Computed values

La2Au3Ga5 (P-4m2), neutral Ga vacancy (site 2 of 4), 30-atom cell by r2SCAN+D3(BJ) → density of states within about 0.4 eV of the Fermi level 0.453 states/eV per atom
Hg2CuTi-type Mn₂CoGa, cadmium incorporated on the manganese sublattice (next to 4 Co and 4 Mn), on 1 of 16 sublattice sites by PBEsol (remark: doubtful) → lattice constant a 5.714 Å, mean distance from the doped site to its 8 nearest neighbours 2.546 Å, change in volume per atom 2.675 %
rock-salt InP, nickel incorporated on the indium sublattice, on 1 of 16 sublattice sites by N12 → substitution energy -0.16 eV
Ti₃FeAl₃Si₂ (P31m), arsenic incorporated on the silicon sublattice, on 1 of 6 sublattice sites by r²SCAN → density of states within about 0.4 eV of the Fermi level 0.715 states/eV per atom
LaIrIn₂ (Cmcm), (001) face, 4.1 Å thick film by r2SCAN-L → work function 3.78 eV
Cd₃Zn₃S₄Se₂ (C2), (100) face, 12.1 Å thick film by r²SCAN → ionization energy 6.17 eV
CaAg₂ (Imma), hafnium incorporated on the calcium sublattice, on 1 of 8 sublattice sites by r²SCAN (remark: doubtful) → substitution energy 2.12 eV
LaBS3 (P21/m), (100) surface, 5.0 Å film by LAK → ionization energy 6.01 eV
SnH₂F₂ (P2₁), freestanding sheet, 1-layer by rVV10 (remark: doubtful) → mean electron mass 0.94 m_e
Zn₂ZrF₈ (C2/m), (001) face, 4.3 Å thick film by HSE06 → calculated smallest direct gap 7.126 eV
ordered In₀.₄Al₀.₆N (I-4m2), carbon incorporated on the nitrogen sublattice (site 3 of 3), on 1 of 25 sublattice sites by HSE06 → calculated widest gap near the Fermi level 1.559 eV, calculated gap between filled and empty levels 1.559 eV, net spin moment of the cell 1 μB, largest spin moment on one atom 0.299 μB
CaYAuSeTe2 (Cmcm), Mg substituting for Au, 1 in 6 by r²SCAN → substitution energy -0.87 eV
chalcopyrite CuGaSe₂, sulfur incorporated on the selenium sublattice, on 1 of 16 sublattice sites by DD-PBE0 → calculated widest gap near the Fermi level 0.942 eV, calculated gap between filled and empty levels 0.942 eV; vs experiment: undoped CuGaSe2 (chalcopyrite, I-42d): band gap 1.68 eV
Au₄In₃Sb (Pmm2) by LDA → density of states within about 0.4 eV of the Fermi level 0.357 states/eV per atom
K₂Na₂SSe (P4mm), tellurium incorporated on the sulfur sublattice, on 1 of 4 sublattice sites by r²SCAN → lattice constant a 4.721 Å, lattice constant c 7.659 Å, mean distance from the doped site to its 4 nearest neighbours 3.061 Å, change in volume per atom 4.225 %
ordered Mg₀.₅Hg₀.₅Se (Cm) by PBEsol+D3 → volume 26.7 Å³/atom
Rb₂GeClI₃ (Immm) by PET-MAD-S 1.6 (machine-learned potential) → elastic Debye temperature 140.0 K
Ti₃Nb₂Ru₅ (P2/m), (110) face, 11.2 Å thick film by r²SCAN → work function 3.74 eV
Li₂Ba₂SbBi (P-6m2), (11-20) face, 12.3 Å thick film by r²SCAN → electron affinity 2.54 eV
Al₂GeSiO₇ (Cc), neutral oxygen monovacancy (site 4 of 7), 44-site supercell, all Δμ = 0 relative to the elemental phases by r2SCAN+rVV10 → defect formation energy 5.21 eV
Sr2CuGe2O7 (P-421m), (100) surface, 12.4 Å film by PBEsol+DMFT → largest lasting moment of a d shell in the paramagnet 0.945 μB, largest instantaneous moment of a d shell 0.984 μB
Sc₃GaAlN₅ (Imm2), (010) face, 6.6 Å thick film by r2SCAN+D3(BJ)-ATM → surface energy 1.39 J/m2
perovskite RbCuF₃ (I4/mcm) by r²SCAN → volume 13.9 Å³/atom
Pb₃ZnSTe₂Se (Pm) by HSE06 → energy of mixing from Pb3ZnSTe3 and Pb3ZnSSe3 in the Amm2 structure 11.38 meV/atom
Sr2CaIn2As4 (C2/m) by HSE06 (remark: doubtful: it includes the strain energy of another functional's geometry) → energy of formation -0.91 eV/atom
Fe₅Al₂ (R-3m), (0001) face, 11.6 Å thick film by PBEsol → net moment 1.56 μB/atom
Ir₄Pt₄Cu₅Ni (P1) by HISS → calculated band gap 0.00 eV
ordered NbAs₀.₁₂₅P₀.₈₇₅ (Amm2), bismuth incorporated on the phosphorus sublattice (site 3 of 5), on 1 of 14 sublattice sites by optPBE-vdW → substitution energy 3.75 eV
PdZn₃ (Pm-3m), (111) face, 6.6 Å thick film by WC → calculated band gap 0.00 eV
Sr₆Sn₂O (P2₁/c), neutral strontium-on-tin antisite, 36-site supercell, all Δμ = 0 relative to the elemental phases by PET-OMat-S (machine-learned potential) → defect formation energy 3.55 eV
Co₂Pd₂Ni (R3m) by PBEsol → volume 12.3 Å³/atom
Mg₂Pd₄Sn₃, (001) surface slab, film thickness ca. 9 Å, {0001} surface in the underlying hexagonal setting by PBEsol → lattice constant a 4.549 Å, lattice constant b 7.855 Å, mean distance to the nearest neighbour 2.742 Å, height between the outermost atoms 7.419 Å